Simulation summary

Compound; Space group; Case; Method; Remark; Result
TaNbO5; Cm; -; r2SCAN meta-GGA; doubtful: it relaxed to a cell whose proportions differ from the given one's by over 8%; "hole mass (harmonic mean over directions) 1.248 m_e; shear modulus (Hill average) 24.34 GPa; Young's modulus (Hill average) 64.80 GPa; energy of mixing from Nb2O5 and Ta2O5 in the C2/m structure 1.989 meV/atom; Poisson's ratio (Hill average) 0.331; longitudinal speed of sound in a polycrystal 4.458 km/s"
ScCoP; Pnma; (010) surface, 5.6 Å film; GGA-PBEsol; -; surface energy 2.29 J/m²
monoclinic Hf5ScC6; #12; (010) surface, 14.7 Å film; GGA-PBEsol; -; surface energy 3.78 J/m²
tetragonal Pd6WMg; #123; neutral Pd vacancy defect (v_Pd) (next to 2 Mg, 8 Pd and 2 W), 32-atom cell, from the pure elements; r2SCAN meta-GGA; -; defect formation energy 2.04 eV
tetragonal Au4RhY5; #123; neutral Y vacancy defect (v_Y) (site 2 of 3), 40-atom cell; r²SCAN+SOC; -; density of states within about 0.4 eV of the Fermi level 0.582 states/eV per atom
tetragonal ZnHgSe2; #122; -; r2SCAN meta-GGA; -; "calculated widest gap near the Fermi level 0.442 eV; calculated gap between filled and empty levels 0.442 eV"
tetragonal SnZrHf; #129; (100) surface, 10.2 Å film; GGA-PBEsol; -; work function 3.95 eV
monoclinic VMgI4; #10; isolated sheet, 1 layer; DFT-LDA; doubtful: it includes the strain energy of another functional's geometry; energy of formation -1.01 eV per atom
Ti6Ru5Ir; Immm; -; optB88-vdW; doubtful: it includes the strain energy of another functional's geometry; energy of formation -0.83 eV per atom
trigonal Al3ZnSc3Ge2; #157; Sn at the Ge position (Sn_Ge), 1 in 6; GGA-PBEsol; -; substitution energy 0.73 eV
cubic ZnFe4W; #216; neutral Fe antisite on the Zn site (Fe_Zn), 24-atom cell; r2SCAN meta-GGA; -; "density of states within about 0.4 eV of the Fermi level 0.641 states/eV per atom; spin polarisation near the Fermi level 7.27 %; net spin moment of the cell 34.46 μB; largest spin moment on one atom 3.027 μB"
cubic Ga8AsN7; #225; -; SCAN+rVV10; doubtful: it includes the strain energy of another functional's geometry; energy of mixing from GaN and GaAs in the Fm-3m structure 300.8 meV/atom
monoclinic ZnHgSTe; #3; Bi at the Te position (Bi_Te) (next to 1 Hg and 3 Zn), 1 in 6; rVV10; -; substitution energy 1.31 eV
monoclinic CsC2N5; #15; -; r2SCAN meta-GGA; doubtful; hole mass (harmonic mean over directions) 5.639 m_e
Sr2IrZn; R3m; (11-20) surface, 6.5 Å film; r2SCAN meta-GGA; -; work function 2.89 eV
L21 AlMn2Ti; -; (110) surface, 10.4 Å film; vdW-DF-cx; doubtful; net moment 0.94 μB per atom